Calculated properties

1. gaseous [Sc(nPr)3]2: PBE0-D3(BJ) closest Sc-C separation between the central atom and its ligands 2.197 angstrom, r$_{max}$(Sc–C), central atom to ligand 2.364 angstrom, IAO atomic charge at the Sc centre 1.28 e, Bader charge of the central Sc atom 1.87 e, d(M···M), M = central atom 3.071 angstrom
2. gaseous ScCp2(tBu): PBE0-D3(BJ) closest Sc-C separation between the central atom and its ligands 2.263 angstrom, r$_{max}$(Sc–C), central atom to ligand 2.494 angstrom, IAO atomic charge at the Sc centre 1.24 e, Bader charge of the central Sc atom 1.78 e